DFT results

At the transition-state theory on r2SCAN+rVV10 (no better than guessing on published processes) level, the initial uptake of RuO4 after the inhibitor butylphosphonic acid (100 Pa; a layer with a one-molecule gap in each cell wherever it stays, which leaves SiOCH with none) on bare Ru(0001) surface versus a methylated amorphous SiO2 surface used to model SiOCH, with 2.8 Si-CH3 and 1.4 OH per nm² (under 10 Pa of precursor) (remark: this method missed its lab check on sticking probabilities; first steps on ideal surfaces, not a film's selectivity; one patch of a glass that a learned potential made; the slab may have a lower form; this approach missed its lab check on selectivity; uptake on Ru(0001) is rough; uptake on SiOCH may be too low) shows a log10 uptake rate on Ru(0001) minus log10 uptake rate on SiOCH at 150 °C of 13.2 and a log10 uptake rate on Ru(0001) minus log10 uptake rate on SiOCH at 250 °C of 11.5.
According to rev-vdW-DF2, the reaction Ru(acac)3(g) + 3 CH3OH(g) → Ru(s) + 15/2 CH3CHO(g) + 3/2 CH2CO(g) (acac: acetylacetonate) (remark: this method missed its lab check, putting depositions too far uphill) has an electronic energy of reaction of 4.32 eV, a Gibbs reaction energy at 200 °C, all gases at 1 bar each of -0.72 eV, a Gibbs reaction energy at 300 °C, all gases at 1 bar each of -1.63 eV and a Gibbs reaction energy at 400 °C, all gases at 1 bar each of -2.53 eV.
According to scalar-relativistic ωB97M-V, an isolated Ti⁰–Y⁰ atom pair (lowest electronic state found, relative to the separated-atom limit) (remark: not checked against measurements) has a potential energy of interaction with the atoms 0.6 Å apart of 854.1 eV, a potential energy of interaction with the atoms 0.7 Å apart of 516.3 eV, a potential energy of interaction with the atoms 0.8 Å apart of 315.7 eV, a potential energy of interaction with the atoms 0.9 Å apart of 194.6 eV, a potential energy of interaction with the atoms 1 Å apart of 124.3 eV and a potential energy of interaction with the atoms 1.1 Å apart of 79.55 eV.
According to optB88-vdW//rev-vdW-DF2, CH3CH2OH(a) → CH2CH2OH(a) + H(a) on the Ni(111) facet (remark: the same calculation in rev-vdW-DF2 missed its lab check) has an Ea from the adsorbed reactant of 0.87 eV and a transition-state level on the energy profile, with the gas-phase reactant as zero of 0.14 eV.
According to r2SCAN on r2SCAN+rVV10 geometries, a surface O atom (bonded to H and Si; 0.4 Å below the surface's top heavy atom) of amorphous Si2N2O with 1.7 NH2, 3.4 OH and 3.4 NH per nm² (remark: one small patch, and a learned potential made the glass; the surface is metastable, as it has a lower form) has a ground-state Bader charge of O of -1.46 e and a Bader atomic charge q(O) in the core-hole final state, hole charge counted of -0.85 e.
At the r2SCAN with spin–orbit coupling + Boltzmann transport with a constant relaxation time level, NbSiAs (#129) (r2SCAN lattice parameters and atomic positions) (remark: the same calculation in r2SCAN missed its lab check on Hall coefficients for a constant mean free path; the mean Hall coefficient's sign depends on the scattering that is assumed) shows an ordinary Hall coefficient R0 at 295 K in a weak field parallel to a (negative for electron-like carriers) of -13.7 ×10⁻¹⁰ m³/C, a low-field ordinary Hall coefficient RH at 295 K for B ∥ c of -27.9 ×10⁻¹⁰ m³/C and an orientationally averaged weak-field ordinary Hall coefficient at 295 K of -18.4 ×10⁻¹⁰ m³/C.
According to rev-vdW-DF2, Ti(CH3)2Cp adsorbed on Si-terminated TiSi(210) (axes b < c < a) has a shortest Ti-Si distance (adsorbate Ti, surface Si) of 2.53 Å, a shortest Ti(adsorbate)–Ti(surface) bond length of 3.10 Å, a shortest C-Ti distance (adsorbate C, surface Ti) of 2.31 Å, a shortest H-Ti distance (adsorbate H, surface Ti) of 2.04 Å, a r_max(Ti–C), adsorbate-internal bonds of 2.42 Å and a max. C-C bond length (adsorbate) of 1.43 Å.
At the optB88-vdW//r2SCAN+rVV10 level, the reaction Si-H* + Ru(PhEt)(Et-chd) → Si-Ru(Et-chd)(PhEt·H)* (Ru(PhEt)(Et-chd) = (1-ethyl-1,4-cyclohexadiene)(ethylbenzene)ruthenium) on dimerized Si(100)-(2×1) surface saturated with one H atom per dimer atom (1.18 nm² periodic slab model) (remark: not checked against measurements; the path runs on past a lower product) shows an E(adsorbed products) − E(separated reactants) of -0.03 eV.
At the HSE06 level, the Ru interstitial in corundum (Al2O3) (total magnetization (μB): 1 for q = +3, 0 for q = +2, metastable minimum for q = +3) (remark: such barriers missed their lab check, and real ones can be far lower) shows a classical hole trapping barrier from configuration-coordinate potential energy curves, defect charge +2 before capture of 0.10 eV and a Marcus activation energy for hole capture by the defect in charge state +2 of 0.09 eV.
At the r2SCAN with semicore states level, a Ga atom (bonded to 4 O at 1.82 to 1.88 Å) (the lower in coupling of 2 such) in a-InGaZnO4 (low density, 4.75 g/cc) (defect-free quenched configuration #4) (remark: such values missed their lab check; a learned potential made the glass) shows a NQCC C_Q for Ga-71 of 15.2 MHz.
At the RPBE//r2SCAN+rVV10 level, the reaction NH3(g) + H* → NH2* + H2(g) (exchange with a surface group; the two bonds swap partners) at a surface C atom on H-passivated 4H-SiC(000-1) (0.98 nm² simulation cell) (remark: not checked against measurements) shows a binding energy before reaction (negative if bound) of 0.06 eV, an E_rxn (separated products vs. separated reactants) of 1.47 eV, a pre-desorption reaction energy, from separated reactants to adsorbed products of 1.48 eV and an energy cost of desorbing the gaseous product from the surface of -0.02 eV.
At the rev-vdW-DF2//r2SCAN+rVV10 level, the reaction Mn(py)* + 2 Cl* → Mn vacancy + MnCl2(py)(g) (py = pyridine) at a top Mn atom (originally bonded to 5 Cl) on MnCl2(10-14) surface (in-plane supercell area: 1.58 nm2) (remark: not checked against measurements) shows an energy required for desorption of the etch product of 2.26 eV.
According to CCSD(T)//ωB97X-D3(BJ), the reaction PCl2(g) → PCl(g) + Cl(g) (remark: not checked against measurements) has a 0 K bond dissociation energy of 3.23 eV.
According to PW6B95-D3(BJ)//ωB97X-D3(BJ), the reactant complex of the gas-phase protolysis SiH2Cl2 + HN(CH3)2 → SiH2ClN(CH3)2 + HCl (singlet) (remark: not checked against measurements) has a 298 K enthalpy referenced to the isolated reactants of -34.8 kJ mol⁻¹.
At the rev-vdW-DF2 level, I substituting for one Ni atom at a depth of 2.1 Å in Al/Ni-terminated NiAl(110) (remark: metastable, as a structure with a displaced host atom lies over 1 eV lower) shows a height h of I above the top atoms of the bare surface of -1.53 Å, an I displacement from the ideal lattice site of 0.61 Å, a minimum I–Ni interatomic distance of 2.55 Å, a minimum I–Al interatomic distance of 2.71 Å, a q_Bader(I) of -0.92 e and a largest shift in a host atom's position of 0.80 Å.
At the r2SCAN + Kubo-Greenwood on PBEsol geometries level, randomly placed interstitial O atoms in TaSi2 (P6222) (3.2 per 100 lattice sites, atoms at rest, averaged over directions) (remark: not checked against measurements; the interstitials may not be on their most stable site; another site could change it twofold or more) shows a ρ0 of 120 μΩ cm and a specific residual resistivity of the defects ρ0/c of 38 μΩ cm per % of sites.
At the PBEsol level, polar orthorhombic (Pca21) HfO2 ((111) film at -2% biaxial strain, uniform polarization reversal with the polar and spacer layers swapping roles) (remark: the same calculation in r2SCAN+rVV10 missed its lab check; real films switch at far lower fields) shows a forward intrinsic coercive field (maximum-slope estimate from the switching path) of 15.0 MV/cm and an intrinsic coercive field from max. dE/dP along the path, backward switching of 15.1 MV/cm.
According to r2SCAN ΔSCF on r2SCAN+rVV10 geometries, an O atom (in C5H13O2Si; bonded to C and Si) of reacted Si(nPr)(OMe)3 (split into C5H13O2Si (on Mo) and CH3O (on Mo)) on adsorbate-free Mo(110) (surface concentration Γ = 0.65 nm⁻²) (remark: its lab check passed, but had no case like this; other products may be lower) has a binding energy of the O 1s photoemission line (zero at the Fermi level, calibrated using one measured line) of 532.32 eV.
At the PBEsol on HSE06 geometries level, the H interstitial paired with an O interstitial in baddeleyite (ZrO2) (charge 0, spin 1/2, about C1 symmetry, nucleus: O with 3 Zr at 2.04 to 2.13 Å, 2.38 Å from the atom with the most spin) (remark: this charge is never the stable one) shows an a_iso(¹⁷O) of -19.6 MHz, an anisotropic part b of the ¹⁷O hyperfine interaction (A∥ = a_iso + 2b) of -15.4 MHz, a ¹⁷O quadrupolar coupling constant CQ of 0.93 MHz and a site spin magnetisation (Voronoi-cell integration) of 0.096 electrons.
At the r2SCAN level, a Ga atom (neighbours O at 1.82, 1.83, 1.85 and 1.91 Å; nearest metal Ga at 2.91 Å; 2.4 Å from the defect) at interstitial H (charge +1; as a hydroxyl; nearest metals Ga at 2.4 Å, Ga at 2.6 Å, In at 2.8 Å, Zn at 3.1 Å and In at 3.3 Å) in amorphous phase of In-Ga-Zn-O with 1:1:2 cation stoichiometry (remark: not checked against measurements; a learned potential made the glass; without the cell's charged background, about 0.2 eV higher per unit of positive charge; with the core hole its sign may differ) shows a ΔEB(Ga 1s, initial state) with respect to the pristine-film Ga average of 0.25 eV and an initial-state gallium 1s core-electron binding energy minus that of the same atom without the defect of 0.43 eV.
According to r2SCAN+rVV10, layered hexagonal GaN, held flat (lattice-matched in plane to wurtzite (0001), biaxially strained by -2%) (remark: not checked against measurements) has an energy relative to the wurtzite film of 705.4 meV per formula unit.
At the r2SCAN-D4/SMD//B3LYP-D4 level, the aqueous reaction H2O + Sn(OH)3(OSi(OH)3) → Si(OH)4 + Sn(OH)4 (undissociated molecules at 1 mol/L in pure water, no explicit solvent) (remark: checked against only a few measurements) shows a reaction free energy at 25 °C of -7.1 kJ mol⁻¹.
At the transition-state theory on rev-vdW-DF2//r2SCAN+rVV10 level, the etch step *AlCl + *Cl → AlCl2(g) (the Al is an adatom, and takes Cl from the terrace) on Al(111) + 0.9 Cl nm⁻² (terrace) (in-plane supercell area: 1.10 nm2) (remark: not checked against measurements; the products lie above the transition state; the saddle may be that of another motion) shows a log10(k [s⁻¹]) of the activated step at 25 °C of 11.8, a log10(k [s⁻¹]) of the activated step at 250 °C of 12.1 and a log10(k [s⁻¹]) of the activated step at 600 °C of 12.2.
At the r2SCAN-D4//ωB97X-D3(BJ) level, the gas-phase dissociative electron attachment e⁻ + Mo(NtBu)(OH)2 → Mo(OH)2 + NtBu⁻ (remark: not checked against measurements; a ground state's spin is unsure) shows an Eth (thermochemical, 0 K) of 4.36 eV.